According to r²SCAN, La3Y7 [C2/m] has a N(EF) of 1.15 per eV per atom.

According to r2SCAN shifted to the HSE06 gap + spin-orbit coupling, AsBiMg2Na2 [P4mm] has an ordinary refractive index at 589 nm of 3.59 and a RI at 589 nm (along c) of 3.41.